{"formula": "Er-Tl compound Er₅Tl₃", "sg": "No. 140", "case": "(001) facet", "xc": "r²SCAN+rVV10", "surface energy γ [J/m2]": 1.43}
{"formula": "Cu-In compound CuIn", "sg": "No. 62", "case": "(210) facet", "xc": "RPBE", "surface energy γ [J/m2]": 0.41}
{"formula": "La-Pd-Cd compound LaPdCd", "sg": "No. 189", "case": "(112̄1) facet", "xc": "r²SCAN", "surface energy γ [J/m2]": 0.93}
{"formula": "S₂SeY₄", "sg": "No. 166", "case": "(101̄4) facet", "xc": "r²SCAN", "surface energy γ [J/m2]": 0.93}
{"formula": "CaCo2O4", "sg": "Pnma", "case": "(201) surface, no spin", "xc": "r²SCAN", "surface energy γ [J/m2]": 2.03}
{"formula": "Ti-Nb compound Ti₃Nb₁₃", "sg": "No. 38", "case": "(001) facet", "xc": "r²SCAN", "surface energy γ [J/m2]": 2.13}
{"formula": "B₂FeRhRu₄Ti₂", "sg": "No. 10", "case": "(101̄) facet", "xc": "r²SCAN", "surface energy γ [J/m2]": 2.66}
{"formula": "Ti5In2", "sg": "C2/m", "case": "(401) surface", "xc": "r²SCAN", "surface energy γ [J/m2]": 1.67}
{"formula": "AgAuSe4", "sg": "P21/m", "case": "(10-2) surface", "xc": "r²SCAN", "surface energy γ [J/m2]": 0.26}
{"formula": "lanthanum zinc oxide La₂ZnO₄", "sg": "No. 138", "case": "(111) facet", "xc": "r²SCAN", "surface energy γ [J/m2]": 0.94}
{"formula": "In₃₁MoSe₃₂Te₁₆", "sg": "No. 8", "case": "(201̄) facet", "xc": "r²SCAN+rVV10", "surface energy γ [J/m2]": 0.48}
{"formula": "scandium magnesium oxide Sc₂MgO", "sg": "No. 194", "case": "(0001) facet", "xc": "r²SCAN+rVV10", "surface energy γ [J/m2]": 1.30}